First-principles data

Task: estimate the r²SCAN result for Ag4 S1 Se3 Te4 Y4 (Cm).
Answer: average bond length from Se to its 7 closest atoms 3.071 Å and average bond length from S to its 7 closest atoms 3.036 Å

Q: What does r²SCAN give for Ni2 Se1 Te1 Y7 (Imm2)?
A: The average bond length from Se to its 7 closest atoms is 3.051 Å.